Simulation summary

## α-Al₂O₃, Mg substituting for Al neighboring Hf substituting for Al, charge -1, spin 1/2, about C3 symmetry, nucleus: Mg with 6 O at 1.96 to 2.13 Å, part of the defect, 2.78 Å from the atom with the most spin
DD-PBE0 on HSE06 geometries results
²⁵Mg nuclear quadrupole coupling constant: 4.18 MHz
Voronoi spin population of the atom: 0.013 electrons

## Ir in Fm-3m, randomly placed Ga atoms on Ir sites, 2.9 per 100 lattice sites
r²SCAN on PBEsol geometries results
rough proportion of the projected density of states (PDOS) at the Fermi energy due to iridium: 100 %
rough proportion of the projected density of states (PDOS) at the Fermi energy due to gallium: 0.0 %

## aluminum nitride (AlN), Zr substituting for Al neighboring B substituting for Al, charge-state-specific ground-state geometry
r2SCAN meta-GGA results
remark: not checked against measurements
relaxation volume in charge state -1 with the Fermi level at the valence band maximum: 4.9 Å³
relaxation volume for q = -1, E_F at the CBM: -1.9 Å³
biaxial strain coefficient of the formation energy ((001) plane, tensile strain positive) in charge state -1, Fermi energy at the valence-band maximum: -270 meV/%
minimum ∂E_form/∂ε over orientations, uniaxial tension along [100] with lateral relaxation, charge state -1, Fermi level at E_v: -141 meV/%
formation energy change per unit tensile strain under [100] uniaxial stress, highest value over orientations, q = -1, E_F at the valence band maximum: -6 meV/%

## aqueous conversion of [Cd(C3H2O4)2(H2O)3]²⁻ (octahedral, singlet, ligand bound by 3 carboxyl O) to [Cd(C3H2O4)2(H2O)]²⁻ (square pyramidal, singlet, ligand bound by 4 carboxyl O), balanced by liquid water; ligand, in any protonation state: malonate
r²SCAN-D4/SMD//B3LYP-D4 with no outer waters results
remark: not checked against measurements
ΔG° at 25 °C: 5.4 kJ mol⁻¹

## GaSb (F-43m) with a substitutional zinc concentration of 1.1×10²¹ cm⁻³ (6.25% of the gallium sublattice), periodic impurity array (q = 0), undoped r2SCAN+rVV10 latt. params., w/o SOC
TASK on r²SCAN geometries results
remark: not checked against measurements
L-valley energy relative to the conduction band minimum in the undoped host: 0.225 eV
doping-induced shift of the L valley relative to the conduction band edge: -0.032 eV
height of the valley at 0.81 of the Γ-to-X distance above the bottom of the conduction band in the pure host: 0.683 eV
change with doping in the height above the conduction band edge of the valley lying 0.81 of the way from Γ to X: -0.052 eV

## amorphous In-Ga-Zn-O (In:Ga:Zn = 2:3:1), O atom (bonded to 1 In and 2 Ga; 3.28 Å from the defect) at an O vacancy with one H 2.1 Å away (charge -1; as H on metal; the missing O was bonded to 1 In and 2 Ga; the metals nearest to the vacant site are Ga at 1.6 Å, Ga at 1.6 Å, In at 2.3 Å, Ga at 3.5 Å and Ga at 3.8 Å)
LAK on r²SCAN geometries results
remark: such values missed their lab check; a learned potential made the glass; metals trap two of the electrons, and in HSE06 such forms are almost never as stable as charge +1
¹⁷O quadrupolar coupling constant C_Q: 2.66 MHz

## the gas-phase oxidative addition RhCl3 + N2H4 → Rh(NH2)2Cl3
PBE0-D3(BJ)//ωB97X-D3(BJ) results
remark: the same calculation in ωB97M-V missed its lab check on activation energies; a ground state's spin is unsure; spin-contaminated
298 K enthalpy of the transition structure for elementary step 2 of 2 on the singlet PES relative to infinitely separated reactants: -13.1 kJ mol⁻¹

## MoHCp(CO)3 adsorbed on Mo(110) precovered with 11.4 H per nm², in-plane cell area 1.75 nm²
optB88-vdW//rev-vdW-DF2 results
remark: the same calculation in rev-vdW-DF2 missed its lab check on clean surfaces; it may split as it lands; an adsorbed state may be short-lived
adsorption energy penalty vs. the clean surface (positive = weaker binding): 0.99 eV